Calculated properties

ordered Ba0.25Ca0.75Se (P4/mmm) | HSE06 | calculated band gap E_g 2.84 eV
KCuTe, (11-20) film, about 11 Å thick (on the ordered crystal's own axes), with Na for the outermost K | HSE06 | calculated band gap E_g 2.14 eV
SrI2 (010) surface (Pbca), 22.7 Å film | HISS | calculated band gap E_g 4.97 eV
InSnBi (11-20) surface (P3m1), 8.5 Å film | PBEsol | calculated band gap E_g 0.00 eV
HfAuAl (P63/mmc) | r2SCAN | calculated band gap E_g 0.00 eV
YLuO3 (R-3) | HSE06 | calculated band gap E_g 6.02 eV
Ga2SiSe (110) surface (I-42d), 8.0 Å film | HSE06 | calculated band gap E_g 1.51 eV
HfTaTi2Se8 (Cm) | HSE12s | calculated band gap E_g 0.00 eV
NiAu6Cu5 (001) surface (Immm), 11.9 Å film | HSE03 | calculated band gap E_g 0.00 eV
Ta2AlC (Cmcm) | SOGGA | calculated band gap E_g 0.00 eV; vs observed: Ta2AlC (211 MAX phase, P63/mmc): band gap = 0 eV (a metal, no gap)
Y3Co2Ni (P4/mmm) | LDA | calculated band gap E_g 0.00 eV
NiAu5, (100) film, about 13 Å thick ({100} on the underlying tetragonal axes), with Ag for the outermost Au | HSE06 | calculated band gap E_g 0.00 eV
CuGaGe (F-43m) | PBEsol | calculated band gap E_g 0.00 eV
BaLa3 (P4/mmm) | HISS | calculated band gap E_g 0.00 eV
ordered Sn0.4Ge0.6S0.4Se0.6 (010) surface (Cm), 7.9 Å film | TM | calculated band gap E_g 0.81 eV
Cd2HgSTe2 (I-4m2) | revTPSS (remark: doubtful: the gap is so narrow that the bands may be crossed or inverted) | calculated band gap E_g 0.14 eV
Sr2P (10-11) surface (R-3m), 11.2 Å film | HSE06 | calculated band gap E_g 0.00 eV
BaSr2Au6 (10-10) surface (P6/mmm), 7.1 Å film | PBEsol | calculated band gap E_g 0.00 eV
Ta2VO6 (P4_2/mnm) | sX-LDA (remark: not the ground state) | calculated band gap E_g 1.58 eV
InAt3 (C2/m), sheet, 1 layer | MS-B86bl | calculated band gap E_g 1.64 eV
NbW2 (P-3m1) | r2SCAN | calculated band gap E_g 0.00 eV
ZrMnPt2, (100) film, about 8 Å thick, with Ti for the outermost Mn | HSE06 | calculated band gap E_g 0.00 eV
Cs2PtH4 (P42/mnm), (100) surface, 6.1 Å film | HSE12s | calculated band gap E_g 3.99 eV
ordered Mg0.5Cd0.5S0.5Se0.5 (010) surface (Cm), 10.4 Å film | r2SCAN+D4 | calculated band gap E_g 2.69 eV
Zr2TiVN4 (11-20) surface (R3m), 6.2 Å film | HSE03 | calculated band gap E_g 0.00 eV
Si2CGe (100) surface (Fmm2), 5.2 Å film | LDA | calculated band gap E_g 0.17 eV
GaN, (110) film, about 8 Å thick, with Al for the outermost Ga | HSE06 (remark: doubtful) | calculated band gap E_g 0.96 eV
Ca2CdAsBi (100) surface (Cmc2_1), 6.7 Å film | HSE06 | calculated band gap E_g 0.48 eV
Co5Si (110) surface (P4/mmm), 7.3 Å film | HSE06 | calculated band gap E_g 0.00 eV
Pd3AuSn, (001) film, about 9 Å thick (on the ordered crystal's own axes) | HSE06 | calculated band gap E_g 0.00 eV
Zr5RuCo4 (110) surface (P4/mmm), 6.7 Å film | PBEsol | calculated band gap E_g 0.00 eV
Mn6AlGa (P4/mmm) | WC | calculated band gap E_g 0.00 eV